Formula	Symmetry	System	Theory	Longest Hg bond length in the first coordination shell [Å]	⟨ε_⊥⟩ [%]
monoclinic HgS2Zn	Cm, no. 8	-3% uniaxial strain along [010]	r²SCAN	2.563	0.931